Simulation summary

Calculations on LaGaSe2 (P21) with DFT-HSE06 yield a volume of 25.0 Å^3/atom. Calculations on BaTiAs2O8 (C2/m) with DFT-r2SCAN yield a volume of 14.8 Å^3/atom. Calculations on Ge4SiC3 (P3m1) with DFT-PBEsol yield a volume of 14.3 Å^3/atom. With DFT-r2SCAN, we obtain for Zr3AlC2 MAX phase a volume of 16.0 Å^3/atom.